Computed values

PBEsol run on hexagonal La2RuCo3 [P63/mmc], Ir_{Ru} defect, 1 of 6 replaced finished: average DOS within approximately ±0.4 eV of the Fermi level = 1.308 states/eV per atom
HSE06 run on orthorhombic Ba5Bi3O [Fmmm] finished: average DOS within approximately ±0.4 eV of the Fermi level = 0.218 states/eV per atom